| Formula | Space group | System | Functional | Remark | γ_surf [J/m^2] |
|---|---|---|---|---|---|
| CsNO3 | R-3c | (10-17) surface | r2SCAN+rVV10 | perhaps lowered by a distortion | 0.11 |